Calculated properties

| Crystal | Case | Functional | Remark | Result |
|---|---|---|---|---|
| [VO2(C3H4O4)(H2O)3]⁺(aq) + C3H4O4(aq) ⇌ [VO(C3H3O4)(C3H4O4)(OH)]⁺(aq) + 3 H2O | ligand, in any protonation state: malonate | ωB97M-V/SMD//B3LYP-D4 with no outer waters | not checked against measurements, and ωB97M-V/SMD's mean absolute error on binding constants is 9.3 log units | log K value for the reaction at 25 °C -1.1; ΔrG° at 25 °C 6.2 kJ/mol |
| reaction of [WO2(OH)2(H2O)2] with C7H6O3 in water to give [WO(C7H4O3)(OH)2(H2O)] and 2 H2O | ligand, in any protonation state: salicylate | LC-ωPBE-D3(BJ)/SMD//B3LYP-D4 with no outer waters | not checked against measurements, and ωB97M-V/SMD's mean absolute error on binding constants is 9.3 log units | log K value for the reaction at 25 °C 2.0 |